DFT results

| Crystal | Symmetry | Case | Method | Remark | Result |
|---|---|---|---|---|---|
| monoclinic HfO2 | P21/c | interstitial Fe, net spin 2 μB at charge 0 and 1 μB at charge -1 | HISS | such values missed their lab check | vertical photoionisation energy for electron release from charge state -1 1.42 eV |
| individual Ni adatom at the Rh(111) B-step with triangular microfacets | - | - | transition-state theory on r2SCAN+rVV10 with PBEsol's prefactor | this method missed its lab check on barriers; the slab's magnetism may be an artefact | jump rate per path parallel to the step at its foot, 25 °C 61000 s⁻¹; jump rate per path parallel to the step at its foot, 100 °C 2e+06 s⁻¹; jump rate per path parallel to the step at its foot, 250 °C 1e+08 s⁻¹; jump rate per path parallel to the step at its foot, 400 °C 9.5e+08 s⁻¹ |